MACE-MPA-0 (machine-learned potential) run on AgSnCl3 (space group P1) finished: volume = 34.1 Å³/atom
HSE06+D3 run on ordered ZrS0.2Se1.8 (space group #156), -2% isotropic strain within the (0001) plane finished: volume = 24.8 Å³/atom
r²SCAN run on Au2 C1 O3 (space group #11) finished: volume = 13.7 Å³/atom
r²SCAN run on Hf1 O10 Si1 Zr3 (space group #160) finished: volume = 10.3 Å³/atom
HSEsol run on MgPd5Sn (space group P4/mmm) finished: volume = 16.4 Å³/atom
r²SCAN run on Au8In2Bi (space group P-1), -1.6% biaxial strain in the (100) plane finished: volume = 20.4 Å³/atom
r²SCAN run on C5 Si3 Zr2 (space group #119) finished: volume = 12.6 Å³/atom
r²SCAN run on Al1 Nb2 Rh2 Sb1 (space group #122) finished: volume = 18.7 Å³/atom
r2SCAN+rVV10 run on Pd3Ni3GeSi5 (space group P4mm), -2.4% uniaxial strain along [110] finished: volume = 12.8 Å³/atom
r²SCAN run on AgYS2O8 (space group C2/m) finished: volume = 14.8 Å³/atom
PBEsol run on Li1 O2 Ta1 (space group #160) finished: volume = 9.5 Å³/atom
r²SCAN run on Fe3 Ni5 (space group #166), +1.6% isotropic strain within the (0001) plane finished: volume = 11.3 Å³/atom
r2SCAN+D3(BJ) run on Al2 Cd1 O4 (space group #160) finished: volume = 10.5 Å³/atom
MS-PBEl run on Ba2 S1 Se1 Te2 Ti1 (space group #71) finished: volume = 31.3 Å³/atom
r²SCAN run on In2 Pd3 Sn3 (space group #166), at 5 gigapascals finished: volume = 19.5 Å³/atom
HSE12s run on Ba1 La4 Sr4 (space group #139) finished: volume = 48.1 Å³/atom